* reaction Al(N(CH3)2)2(Cp)* → Al(N(CH3)2)2* + (Cp)* on Al-terminated θ-CuAl2(001): r²SCAN+rVV10//rev-vdW-DF2 (remark: this method puts whole depositions too far uphill) reaction energy (each species adsorbed separately) 0.06 eV
* the reaction SiCl2I2* → SiCl2I* + I* on Si-terminated ZrSi2(021) (axes c < a < b): RPBE//rev-vdW-DF2 (remark: not checked against measurements) reaction energy (each species adsorbed separately) -1.61 eV
* reaction of adsorbed BCl with adsorbed H to form adsorbed HCl and adsorbed B on iridium (111): r²SCAN+rVV10//rev-vdW-DF2 (remark: not checked against measurements) reaction energy (each species adsorbed separately) 1.81 eV
* elementary step *MoOCl3 + *AlH3 → *AlH3Cl + *MoOCl2 on the Mo(110) surface: rev-vdW-DF2 (remark: this method puts whole depositions too far uphill; a bond is so stretched that an adsorbate may be little more than its pieces) reaction energy (each species adsorbed separately) 0.14 eV
* bare Ru(0001), reaction ethanedithiol → C2H5S2* + H* (by S-H scission; ethanedithiol = 1,2-ethanedithiol), 1.01 nm² cell: optB88-vdW//r²SCAN+rVV10 (remark: not checked against measurements) reaction energy (from the separated reactants to the adsorbed products, with the surface annealed) -3.63 eV
* the reaction ring-C6* → chain-C6* on Al/Rh-terminated RhAl(110), chain-C6: a chain of bare carbon atoms, ring-C6: a ring of bare carbon atoms: optB88-vdW//rev-vdW-DF2 (remark: not checked against measurements) reaction energy (each species adsorbed separately) -1.47 eV
* otherwise hydrogen-terminated Si(001) 2x1 surface, reaction SiH3* + H* → SiH2* + H2(g) (elimination from an adsorbed fragment; the group's H leaves with the other site's H) at the two atoms of one dimer (Ge-SiH3 and Ge-H), cell cross-section 2.36 nm² parallel to the surface: rev-vdW-DF2//r²SCAN+rVV10 (remark: not checked against measurements; a structure isn't fully relaxed; its electronic state is in doubt; the path's product lies well above the lowest) reaction energy (to the adsorbed products, before desorption) 2.22 eV, desorption energy of the gaseous product 0.04 eV
* non-crystalline SiC hydrogenated to 42 at.% H (cell formula Si40C44H60), reaction Si-CH3 + NH3 → Si-NH2 + CH4 of one molecule with one Si-CH3 bond, at a representative 1.89 Å Si–C bond, with the attacked Si coordinated by 4 C, and the leaving C by 3 H and 1 Si at 104°, 109° and 122° to that bond: rev-vdW-DF2 on r²SCAN+rVV10 geometries (remark: the same calculation in r2SCAN+rVV10 missed its lab check on reaction energies; the glass is a bond-switching model) reaction energy (from the free gas and the empty glass, with the by-product removed to the gas, negative if favourable) -0.69 eV
* dissociation of adsorbed SiHN(CH3)2 into adsorbed SiN(CH3)2 and adsorbed H on the Ru/Si-terminated (110) surface of CsCl-type RuSi: r²SCAN+rVV10//rev-vdW-DF2 (remark: not checked against measurements) reaction energy (each species adsorbed separately) -0.03 eV
* the reaction Mo(NH2)I3* → Mo(NH2)I2* + I* on Mo/N-terminated β-Mo2N(001): rev-vdW-DF2 (remark: this method puts whole depositions too far uphill; the program warned about an electronic state; close to its periodic image, so may depend on the cell's size) reaction energy (each species adsorbed separately) -0.46 eV
* elementary step CF3CO* → CF3* + CO* on Rh(111) at an O precoverage of 6.0 nm⁻², 1.01 nm² of surface per periodic cell: rev-vdW-DF2 (remark: not checked against measurements) reaction energy (each species adsorbed separately) -0.88 eV
* reaction TiCpCl3* + H* → TiCl3* + CpH* on Si-terminated C49-TiSi2(021) (axes a < c < b): optB88-vdW//rev-vdW-DF2 (remark: this method puts whole depositions too far uphill; the surface itself rearranges) reaction energy (each species adsorbed separately) -0.57 eV
* the reaction SiHI2* → SiI2* + H* on Si-terminated tetragonal WSi2(112): rev-vdW-DF2 (remark: not checked against measurements; a pose with a barely broken bond is lower) reaction energy (each species adsorbed separately) -0.42 eV
* surface reaction SiClN(CH3)2(a) → SiN(CH3)2(a) + Cl(a) on the Si termination of hexagonal MoSi2(10-11): rev-vdW-DF2 (remark: not checked against measurements) reaction energy (each species adsorbed separately) -0.22 eV
* H-terminated Ge(110) except at the reaction site, reaction SiH3* + H* → SiH2* + H2(g) (elimination from an adsorbed fragment; the group's H leaves with the other site's H) at two bonded surface atoms (Ge-SiH3 and Ge-H), cell cross-section 1.36 nm² parallel to the surface: rev-vdW-DF2//r²SCAN+rVV10 (remark: not checked against measurements; other bonds change too) reaction energy (to the separated products) 1.14 eV, reaction energy (to the adsorbed products, before desorption) 1.09 eV, desorption energy of the gaseous product 0.05 eV
* F atom transfer from adsorbed SiHF to the Si-terminated NbSi2(10-12) surface, leaving SiH*: rev-vdW-DF2 (remark: not checked against measurements; the surface itself rearranges) reaction energy (each species adsorbed separately) -0.08 eV
* surface reaction SiH2N(C(CH3)(NCH(CH3)2))(CH(CH3)2)(ads) → iPr-amd(ads) + SiH2(ads) on the Co/Si termination of CoSi2(110), iPr-amd: N,N'-diisopropylacetamidinate: RPBE//rev-vdW-DF2 (remark: not checked against measurements) reaction energy (each species adsorbed separately) -0.42 eV
* the reaction MoCl2* → MoCl* + Cl* on Si-terminated Mo3Si(110): rev-vdW-DF2 (remark: this method puts whole depositions too far uphill) reaction energy (each species adsorbed separately) 0.21 eV
* a-AlN, reaction Al-N + H2O → Al-OH + H-N of one molecule with one Al-N bond, lowest value found among bonds of this type: rev-vdW-DF2 on r²SCAN+rVV10 geometries (remark: the same calculation in r2SCAN+rVV10 missed its lab check on reaction energies; a learned potential made the glass; the search is unsure in glasses with a metal; the attacked bond doesn't fully break) reaction energy (from the free gas and the empty glass, negative if favourable) -1.83 eV
* PtCl2(CO)2* → PtCl2(CO)* + CO* on Si-terminated PtSi(011) (b < a < c): rev-vdW-DF2 (remark: this method puts whole depositions too far uphill; a pose with a barely broken bond is lower) reaction energy (each species adsorbed separately) -0.44 eV
* elementary step SiHCl2* + * → SiCl2* + H* on W(110): r²SCAN+rVV10//rev-vdW-DF2 (remark: not checked against measurements) reaction energy (each species adsorbed separately) -0.24 eV
* amorphous organosilicate dielectric (SiCOH) averaging 0.33 methyl groups per silicon atom (simulated as Si30C10O55H30), reaction Si-CH3 + NH3 → Si-NH2 + CH4 of one molecule with one Si-CH3 bond, 1.84 Å bond selected for a low-energy activated complex, first shell of 3 O and 1 C for the attacked Si, 3 H and 1 Si for the leaving C, Si–C–neighbor angles 107°, 113°, 114°: r²SCAN+rVV10 (remark: this method missed its lab check on reaction energies; the glass is a bond-switching model) reaction energy (from the free gas and the empty glass, with the by-product removed to the gas, negative if favourable) -0.75 eV
* hydrogenated amorphous SiCN with 39 atomic percent hydrogen (simulated as Si36N22C28H54), reaction Si-N + NH3 → Si-NH2 + H-N of one molecule with one Si-N bond, lowest value found among bonds of this type: PBE0-D3(BJ) on r²SCAN+rVV10 geometries (remark: the same calculation in r2SCAN+rVV10 missed its lab check on reaction energies; the glass is a bond-switching model) reaction energy (from the free gas and the empty glass, negative if favourable) -1.15 eV
* elementary step CH3CH2CH3* + * → CH3CH2CH2* + H* on Cu(111): RPBE//rev-vdW-DF2 (remark: not checked against measurements) reaction energy (each species adsorbed separately) 1.22 eV